Calculated properties

DFT (PBEsol) run on titanium molybdenum rhenium sulfide (TiMoReS₆), neutral Mo_S (next to 1 Re and 2 Ti) in a sheet, 27-atom cell finished: electronic density of states near the Fermi level (within about 0.4 eV) = 0.170 states/eV per atom
r2SCAN meta-GGA run on K2NbCl2Br4 (space group C2/m), (001) surface, 5.9 Å film finished: mean nearest-neighbor separation = 2.673 Å, slab thickness d between the centres of the outermost atoms = 3.036 Å, shortest nearest-neighbor distance = 2.393 Å
HSE06 hybrid DFT run on PdBiSe (space group P213), (001) surface, 6.4 Å film finished: calculated E_g^dir = 0.796 eV
rev-vdW-DF2 run on WCl3Br (space group Immm), neutral Cl-on-Br antisite, 30-atom cell finished: calculated maximum gap around the Fermi energy = 0.934 eV, calculated ε(lowest unoccupied) − ε(highest occupied) = 0.093 eV